Calculated properties

[RPBE at r2SCAN's lattice] m-hafnium dioxide, (Zr_{Hf}–Si_{Hf}) defect complex, charge state 0, C1 symmetry (remark: the structure may be metastable in r2SCAN): average distance between the defect Si atom and 3 neighboring O atoms = 1.687 Å